Computed values

Cs3CuF5 (P4/mbm)
functional: r2SCAN
remark: the magnetic order is undecided
total magnetic moment per atom: 0.11 μB/atom

Ba2FeMnO5 (Pma2)
functional: r2SCAN
total magnetic moment per atom: 0.00 μB/atom

half-Heusler ErNiSb (F-43m)
functional: PBE
remark: 4f moments left out
total magnetic moment per atom: 0.00 μB/atom

Bi2Ge5Te8 (P-3m1)
functional: r²SCAN+rVV10
total magnetic moment per atom: 0.00 μB/atom

CaGa (Cmcm)
functional: r2SCAN
total magnetic moment per atom: 0.00 μB/atom

Fe12Sc (I4/mmm)
functional: r2SCAN
total magnetic moment per atom: 2.33 μB/atom

Li3NbO4 (P-3m1)
functional: r2SCAN
total magnetic moment per atom: 0.00 μB/atom

CaSiZr (P4/nmm)
functional: r2SCAN
total magnetic moment per atom: 0.15 μB/atom